Calculated properties

Ge-doped polar orthorhombic Hf0.5Zr0.5O2 (Pca2₁) with Ge on 3.12% of cation sites, fully relaxed, single Zr16Hf15GeO64 SQS by r2SCAN+rVV10 → effective number of nearest neighbors of Ge 5.7, average bond length lav of Ge 1.931 Å, effective number of nearest neighbors of Hf 6.7, average bond length lav of Hf 2.129 Å, effective number of nearest neighbors of Zr 6.7, average bond length lav of Zr 2.141 Å
Ba-substituted m-phase Hf0.5Zr0.5O2 (P21/c) with a Ba cation fraction of 3.12% and a compensating O-vacancy fraction of 1.56%, in-plane lattice fixed to the polar phase's (001) plane at +1% biaxial strain, most stable orientation of this phase, one Zr16Hf15BaO63 special quasirandom structure by DFT (LDA) (remark: not checked against measurements) → smallest pseudocubic lattice constant 5.049 Å, pseudocubic lattice parameter bpc, with apc ≤ bpc ≤ cpc 5.191 Å, longest pseudocubic axis 5.269 Å
InAs (F-43m) with Be on 6.25% of the In sites (1.1×10²¹ cm⁻³), periodic array of neutral dopants, at the undoped r2SCAN+rVV10 lattice, no spin-orbit coupling by DFT (r2SCAN) (remark: not checked against measurements) → p/NA 1
W substituting for Te in free-standing monolayer 2H-WTe2 by dielectric-dependent range-separated hybrid r2SCAN (remark: such values missed their lab check) → (1+/0) level relative to the valence band maximum 0.71 eV, donor ionization energy (1+/0) 1.19 eV, Fermi-level position of the +1/0 charge-state transition, with the vacuum level as zero -4.49 eV, acceptor ionization energy (0/1−) 1.18 eV, (0/1−) level's depth below the conduction band minimum 0.72 eV, Fermi-level position of the 0/-1 charge-state transition, with the vacuum level as zero -4.02 eV